First-principles data

According to HSE06, tetragonal Pb2HfSnO6 (I4mm, #107) (on the lattice of Pb2HfTiO6) has a calculated smallest direct gap of 3.930 eV.
At the PBE level, rhombohedral BaSr2TiCrO8 (R3m, #160) (remark: doubtful: it includes the strain energy of another functional's geometry) shows a formation energy of -2.7 eV per atom.
At the PBEsol level, Ti2CO2 (I-4m2) (at 3 GPa) shows a lattice constant a of 3.258 Å, a lattice constant c of 11.19 Å, a density of 3.907 g/cm³, a mean distance to the nearest neighbour of 1.870 Å, a shortest distance from C to its first shell of neighbours of 2.026 Å and a longest distance from C to its first shell of neighbours of 2.026 Å.
At the PBEsol level, Mg2CeLa (Fm-3m) (+0.5% biaxial strain in the (001) plane) shows a mean Fermi velocity of 1.122 10⁵ m/s, a largest spin moment on one atom of 0.794 μB, an energy relative to the unstrained cell of 0.167 meV/atom and a mean in-plane stress, positive in tension of 0.191 GPa.
According to PBE, A15 Mo3Pt (-1% biaxial strain in the (111) plane) has a lattice constant a of 5.001 Å, a density of 12.83 g/cm³, a mean distance to the nearest neighbour of 2.573 Å, a shortest distance from Pt to its first shell of neighbours of 2.791 Å, a longest distance from Pt to its first shell of neighbours of 2.801 Å and a strain normal to the (111) plane of 1.480 %. Measurements on unstrained Mo3Pt (A15, Pm-3n) find a = 4.989 Å.
According to PBE, a nanosheet of CoCl2 (remark: without LO-TO splitting) has a highest zone-center phonon frequency of 244 cm⁻¹.
According to PBEsol, orthorhombic ordered Sc0.5Ga0.5N (Pmc21, #26) has a volume of 13 Å³ per atom.
According to LDA, tetragonal Mg2GeZnS4 (P4mm, #99) (remark: doubtful: the cell isn't fully relaxed) has a volume of 17 Å³ per atom.
According to PBEsol, cubic Ti4MgZnS8 (F-43m, #216) (on the lattice of Sc4MgZnS8) has a density of states within about 0.4 eV of the Fermi level of 0.655 states/eV per atom and a spin polarisation near the Fermi level of 44.65 %.
At the MACE-MPA-0+D3(BJ) (machine-learned potential) level, rhombohedral SnSb2O6 (R3, #146) (+1% uniaxial strain along [11-20]) shows an energy relative to the unstrained cell of -0.167 meV/atom and a uniaxial stress, positive in tension of -0.140 GPa.
According to revPBE, Pb4S3Te (Cm) has a volume of 37 Å³ per atom.
At the PBEsol level, tetragonal Zn4S2TeSe (P-4m2, #115) shows a formation energy of -0.6 eV per atom.
At the PBEsol level, trigonal CoAgCu (P3m1, #156) shows a formation energy of 0.3 eV per atom.
At the PBEsol level, orthorhombic CdPbSSe (Pmm2, #25) shows a lowest optical phonon at the zone centre (negative if imaginary) of 31.25 cm⁻¹.
According to SevenNet-l3i5+D3(BJ) (machine-learned potential), Ga2SiO5 (Pnnm) (remark: without LO-TO splitting) has a highest zone-center phonon frequency of 1019 cm⁻¹.
At the LDA level, rhombohedral BiSbSe2Te (R3m, #160) shows a volume of 28 Å³ per atom.